interstitial N in the W(110) subsurface, weakest-bound of 6 N_ads per cell (10.5 nm⁻²) taken to its lowest-energy N_sub site ≤ 2.15 Å deep, the rest remaining N_ads / rev-vdW-DF2 / vibrational frequency of N in the fixed host (lowest of three modes): 472 cm⁻¹ / vibrational frequency of N in the fixed host (middle of three modes): 475 cm⁻¹ / vibrational frequency of N in the fixed host (highest of three modes): 755 cm⁻¹
excess nitrogen atom in a-MoN, single cell, most stable site, Mo neighbors at 2.08, 2.10, 2.10, 2.19, 2.26, 2.34 Å / r2SCAN (remark: a learned potential made the glass) / vibrational frequency of N in the fixed host (lowest of three modes): 399 cm⁻¹ / vibrational frequency of N in the fixed host (middle of three modes): 469 cm⁻¹ / vibrational frequency of N in the fixed host (highest of three modes): 640 cm⁻¹
transition state for diffusion of N into the Mo/Si-terminated tetragonal MoSi2(110) surface, the least strongly bound of 9.3 N/nm² adsorbed atoms (5 per cell), the others staying on the surface, on the path between its preferred site in the top 2.15 Å and its preferred site 2.15 to 4.3 Å below the surface / rev-vdW-DF2 (remark: the layer reconstructs the surface, and other reconstructions may be lower) / vibrational frequency of N in the fixed host (lower of two modes across the path): 370 cm⁻¹ / vibrational frequency of N in the fixed host (higher of two modes across the path): 861 cm⁻¹
subsurface interstitial N under the Al-terminated Al3Ti(110) surface, 1.4 N atoms/nm², most stable site up to 2.15 Å deep / rev-vdW-DF2 / vibrational frequency of N in the fixed host (lowest of three modes): 250 cm⁻¹ / vibrational frequency of N in the fixed host (middle of three modes): 462 cm⁻¹ / vibrational frequency of N in the fixed host (highest of three modes): 583 cm⁻¹